Calculated properties

| compound | space group | functional | result |
|---|---|---|---|
| tetragonal iron aluminum silicide Fe4Al3Si | P4/mmm | r2SCAN | worst-axis resistivity scaling figure of merit ρ_0 × λ 68.4 ×10⁻¹⁶ Ω m² |
| HfTi2Ir3 | P4/mmm | r2SCAN | worst-axis resistivity scaling figure of merit ρ_0 × λ 21.9 ×10⁻¹⁶ Ω m² |
| tetragonal intermetallic MgTaSn | P4/nmm | r2SCAN | worst-axis resistivity scaling figure of merit ρ_0 × λ 67.3 ×10⁻¹⁶ Ω m² |
| rhombohedral intermetallic BaPdAgIn | R3m | r2SCAN | worst-axis resistivity scaling figure of merit ρ_0 × λ 41.2 ×10⁻¹⁶ Ω m² |
| hexagonal intermetallic LaAlBi2 | P6/mmm | r2SCAN+rVV10 | worst-axis resistivity scaling figure of merit ρ_0 × λ 74.3 ×10⁻¹⁶ Ω m² |
| orthorhombic intermetallic Mg2Ag3Zn | Cmmm | r2SCAN | worst-axis resistivity scaling figure of merit ρ_0 × λ 14.1 ×10⁻¹⁶ Ω m² |
| Mg6RhCu5 | Cmmm | r2SCAN | worst-axis resistivity scaling figure of merit ρ_0 × λ 10.1 ×10⁻¹⁶ Ω m² |
| Sc4CSeS2 | P2/m | r2SCAN | worst-axis resistivity scaling figure of merit ρ_0 × λ 32.0 ×10⁻¹⁶ Ω m² |
| monoclinic intermetallic Zn2Ga3Al4 | C2/m | r2SCAN | worst-axis resistivity scaling figure of merit ρ_0 × λ 7.10 ×10⁻¹⁶ Ω m² |
| tetragonal barium iron silicide BaFeSi3 | I4mm | r2SCAN | worst-axis resistivity scaling figure of merit ρ_0 × λ 27.8 ×10⁻¹⁶ Ω m²; spin polarisation of the current 29 % |
| Zr2TiNi2Pd2As4 | Pm | r2SCAN | worst-axis resistivity scaling figure of merit ρ_0 × λ 157 ×10⁻¹⁶ Ω m² |
| orthorhombic intermetallic Ca3Bi4 | Cmcm | r2SCAN+rVV10 | worst-axis resistivity scaling figure of merit ρ_0 × λ 79.0 ×10⁻¹⁶ Ω m² |
| ErMo6S8 | R-3 | r2SCAN | worst-axis resistivity scaling figure of merit ρ_0 × λ 100 ×10⁻¹⁶ Ω m² |
| tetragonal NiThPH | P4/nmm | r2SCAN | worst-axis resistivity scaling figure of merit ρ_0 × λ 145 ×10⁻¹⁶ Ω m² |
| tetragonal intermetallic Mg3TaPt12 | P4/mmm | r2SCAN | worst-axis resistivity scaling figure of merit ρ_0 × λ 20.5 ×10⁻¹⁶ Ω m² |
| monoclinic intermetallic Ba3Pt4Ga2 | C2/m | r2SCAN | worst-axis resistivity scaling figure of merit ρ_0 × λ 60.5 ×10⁻¹⁶ Ω m² |
| rhombohedral magnesium nickel silicide Mg2Ni3Si | R-3m | r2SCAN | worst-axis resistivity scaling figure of merit ρ_0 × λ 26.8 ×10⁻¹⁶ Ω m² |
| NiAs-type aluminum arsenide | - | r2SCAN | worst-axis resistivity scaling figure of merit ρ_0 × λ 37.3 ×10⁻¹⁶ Ω m² |
| trigonal intermetallic Ba3Sr2Mg2Au4 | P-3m1 | r2SCAN+rVV10 | worst-axis resistivity scaling figure of merit ρ_0 × λ 46.7 ×10⁻¹⁶ Ω m² |
| tetragonal Mn2CrGeN | P-4m2 | r2SCAN | worst-axis resistivity scaling figure of merit ρ_0 × λ 44.4 ×10⁻¹⁶ Ω m² |
| orthorhombic intermetallic La3Zn4Al4 | Immm | r2SCAN | worst-axis resistivity scaling figure of merit ρ_0 × λ 39.6 ×10⁻¹⁶ Ω m²; spin polarisation of the current 9 % |
| Ti6InSn | Amm2 | r2SCAN | worst-axis resistivity scaling figure of merit ρ_0 × λ 41.3 ×10⁻¹⁶ Ω m² |
| BaPtIn6 | P4/mmm | r2SCAN | worst-axis resistivity scaling figure of merit ρ_0 × λ 40.1 ×10⁻¹⁶ Ω m² |
| tetragonal zinc gallium antimonide ZnGaSb2 | I-42d | r2SCAN+rVV10 | worst-axis resistivity scaling figure of merit ρ_0 × λ 17.6 ×10⁻¹⁶ Ω m² |
| hexagonal scandium platinum germanide Sc5Pt9Ge7 | P-6 | r2SCAN | worst-axis resistivity scaling figure of merit ρ_0 × λ 112 ×10⁻¹⁶ Ω m² |
| monoclinic niobium iridium telluride Nb2IrTe6 | C2/m | r2SCAN+rVV10 | worst-axis resistivity scaling figure of merit ρ_0 × λ 78.8 ×10⁻¹⁶ Ω m² |
| rhombohedral intermetallic La2Mn2Cu15 | R-3m | r2SCAN | worst-axis resistivity scaling figure of merit ρ_0 × λ 22.0 ×10⁻¹⁶ Ω m² |
| Ti3NbB4 | Pm | r2SCAN | worst-axis resistivity scaling figure of merit ρ_0 × λ 22.3 ×10⁻¹⁶ Ω m² |
| tetragonal intermetallic Sc2ZnGa8 | P4/mmm | r2SCAN | worst-axis resistivity scaling figure of merit ρ_0 × λ 12.8 ×10⁻¹⁶ Ω m² |
| tetragonal intermetallic Sc5CoCu4 | P4/mmm | r2SCAN | worst-axis resistivity scaling figure of merit ρ_0 × λ 32.6 ×10⁻¹⁶ Ω m² |
| NiPtSbO6 | P42nm | r2SCAN+U | worst-axis resistivity scaling figure of merit ρ_0 × λ 174 ×10⁻¹⁶ Ω m²; spin polarisation of the current -97 % |
| Mg2Ag5Al | Pbam | r2SCAN | worst-axis resistivity scaling figure of merit ρ_0 × λ 11.9 ×10⁻¹⁶ Ω m² |